Calculated properties

Q: What does GGA-PBEsol give for Nb2Ta2AsP3 (Cm)?
A: The density of states within about 0.4 eV of the Fermi level is 0.214 states/eV per atom.

Q: What does GGA-PBEsol give for KNaI2 (R-3m)?
A: The calculated smallest direct gap is 3.709 eV.

Task: estimate the GGA-PBE result for VTaTi2Si4 (Pmm2).
Answer: density of states within about 0.4 eV of the Fermi level 0.578 states/eV per atom

Q: What does r²SCAN give for a film, in (0001) orientation, of tantalum digermanide (thickness ≈ 9 Å, As substituted for the outermost Ge)?
A: The work function is 4.49 eV.

Q: What does GGA-PBE give for neutral interstitial Cu in SnCe2SiO8 (I-4m2) (36 atoms per supercell)?
A: The largest shift of a host atom is 0.380 Å.

Q: What does r²SCAN+rVV10 give for the (001) AgTi2 surface (I4/mmm) (11.9 Å thick film)?
A: The work function is 4.07 eV.

Q: What does RPBE give for a film, in (0001) orientation, of silver (thickness ≈ 7 Å, Ni substituted for the outermost Ag)?
A: The net moment is 0.43 μB/atom.

Task: estimate the DFT-LDA result for nickel tungstate (P2/c) (remark: not the ground state).
Answer: calculated gap between filled and empty levels 0.196 eV